Computed values

YSc$_{2}$Ga$_{3}$N$_{6}$ (Cm, #8) by LDA → calculated minimum direct band gap 1.082 eV
ordered In$_{0.25}$Ga$_{0.75}$N (R3m, #160) by PBEsol → elastic stiffness coefficient c$_{33}$ 358.8 GPa, elastic stiffness coefficient c$_{44}$ 70.76 GPa, Poisson's ratio from the Hill-averaged bulk and shear moduli 0.284, H$_{V}$ (empirical estimate) 12.85 GPa, polycrystalline longitudinal elastic wave velocity v$_{l}$ 6.651 km/s, transverse sound velocity v$_{t}$ of the polycrystalline aggregate 3.651 km/s
ZrPdCuIn (F$\bar{4}$3m, #216) by r2SCAN → ΔH$_{f}$ -0.54 eV atom⁻¹
TaPt7 (Fm-3m) by PET-MAD-S 1.6 (machine-learned potential) → polycrystalline longitudinal elastic wave velocity v$_{l}$ 4.219 km/s, transverse sound velocity v$_{t}$ of the polycrystalline aggregate 2.176 km/s, Debye temperature from elastic wave velocities 290.7 K
Ca2ZrBiO6 (P21/c) by SevenNet-l3i5 (machine-learned potential) → atomic volume 14.1 Å^3/atom
Pb$_{3}$CdSe$_{4}$ (P4/mmm, #123) by LDA → ΔH$_{f}$ -0.47 eV atom⁻¹
Ta$_{5}$W (P$\bar{3}$m1, #164) by MACE-MPA-0 (machine-learned potential) → atomic volume 17.8 Å^3/atom
WTi$_{8}$ (I4/mmm, #139), in the WMo$_{8}$ lattice by HSE06 → calculated electronic band gap 0.00 eV
HfZrMoTiO$_{8}$ (P222, #16), +1.6% uniaxial deformation along [010] by HSE06 → longest O bond length in the first coordination shell 2.181 angstrom, ⟨ε$_{⊥}$⟩ -0.371 %
SrPbHf$_{2}$O$_{6}$ (Imm2, #44), +1.5% isotropic strain within the (100) plane by PBEsol → median optical transition energy 6.662 eV, energy relative to the unstrained structure 5.921 meV per atom, avg. in-plane stress (+ = tension) 4.790 GPa
Ag$_{13}$In$_{3}$ (Amm2, #38) by r2SCAN → calculated electronic band gap 0.00 eV
Ti$_{3}$PtAu$_{2}$ (P4/mmm, #123) by HSE06 → magnetization M 0.56 μB per atom
RhCu6Pt (P-6m2) by r2SCAN → electronic density of states near the Fermi level (within about 0.2 eV) 0.527 states/eV per atom, Voigt–Reuss–Hill shear modulus 42.45 GPa, polycrystalline Young's modulus (Hill) 118.4 GPa, elastic stiffness coefficient c$_{11}$ 247.2 GPa, elastic stiffness coefficient c$_{12}$ 186.4 GPa, elastic stiffness coefficient c$_{13}$ 128.5 GPa
Co$_{7}$Ag (Fmm2, #42) by MACE-MPA-0 (machine-learned potential) → wavenumber of the lowest-lying optical phonon at the Brillouin zone centre (negative if imaginary) 87.42 cm-1
Pb$_{3}$SnZnTe$_{5}$ (R3m, #160) by PET-OMat-S (machine-learned potential) → ΔH$_{f}$ -0.33 eV atom⁻¹
K$_{2}$N$_{2}$Cl (C2/m, #12) by LDA → atomic volume 21.0 Å^3/atom